First-principles data

Within r²SCAN+rVV10, KLaS2 (R-3m) (at 600 K) is found to have a percentage ratio of third-order to harmonic forces under classical thermal sampling of 29, a percent of heat-carrying phonon scattering due to four-phonon processes of 14 and a coherence contribution to lattice thermal conductivity in percent of 5. Within r²SCAN with spin–orbit coupling, hole carriers in LaY3O6 (Ia-3) is found to have a Seebeck coefficient (1e+18 cm⁻³ doping, 900 K) of 832 uV/K, a Seebeck coefficient (1e+19 cm⁻³ doping, 900 K) of 633 uV/K, a Seebeck coefficient (1e+20 cm⁻³ doping, 900 K) of 435 uV/K and a Seebeck coefficient (1e+21 cm⁻³ doping, 900 K) of 240 uV/K.